Simulation summary

Q: What does DD-PBE0 on r²SCAN+rVV10 geometries give for SrTiO$_3$ (perovskite, 4 f.u. cell, 1 La in place of Sr, 1 N in place of O) (most stable configuration found, fully relaxed cell, P1 symmetry) (remark: not checked against measurements)?
A: The theoretical band gap is 2.41 eV.

Q: What does r2SCAN give for an O atom (neighbours Ga at 1.86 Å (which has 4 O), Zn at 1.96 Å (3 O), In at 2.09 Å (5 O); 2.67 Å from the defect) at an O vacancy (charge +1; the missing O was bonded to 1 In and 2 Zn; nearest metals Zn at 1.6 Å, Zn at 1.7 Å, Zn at 2.7 Å, In at 3.0 Å and In at 3.1 Å) in non-crystalline In–Ga–Zn oxide with [In]:[Ga]:[Zn] = 1:1:4 (remark: not checked against measurements; a learned potential made the glass; it may ionize in a larger cell; this form is never the stable one in HSE06)?
A: The isotropic ¹⁷O hyperfine coupling is -30.8 MHz, the principal ¹⁷O hyperfine value (smallest in size) is -23.0 MHz, the principal ¹⁷O hyperfine value (middle in size) is -23.3 MHz and the principal ¹⁷O hyperfine value (largest in size) is -46.0 MHz.

Q: What does ωB97M-V//r²SCAN+rVV10 give for the reaction Ru(CO)3(tmm·H)* + H2 → RuH(CO)3* + tmm·H2 on hydroxylated monoclinic ZrO2(-111), with 4.5 bridging OH per nm², carrying the product of O-H* + Ru(tmm)(CO)3 → O-Ru(CO)3(tmm·H)* (1.33 nm² cell) (remark: not checked against measurements)?
A: The activation barrier (from the adsorbed state) is 1.49 eV, the transition-state energy (relative to the separated reactants) is 1.33 eV, the reaction energy (from the separated reactants to the adsorbed products) is -0.69 eV, the reaction energy (from the separated reactants to the separated products) is 0.61 eV, the reaction energy (from the separated reactants to the separated products, with the surface annealed) is -0.75 eV and the desorption energy of the gaseous product is 1.30 eV.

Task: estimate the r²SCAN+rVV10//rev-vdW-DF2 result for the reaction Ru(CH2CHCHCH2)(PhEt)(g) + 8 H2O(g) → Ru(s) + PhEt(g) + 4 CO2(g) + 11 H2(g) (PhEt: ethylbenzene) (remark: this method missed its lab check, putting depositions too far uphill).
Answer: electronic reaction energy 3.27 eV, reaction free energy with each gas at 1 bar (200 °C) -2.39 eV, reaction free energy with each gas at 1 bar (300 °C) -3.17 eV and reaction free energy with each gas at 1 bar (400 °C) -3.98 eV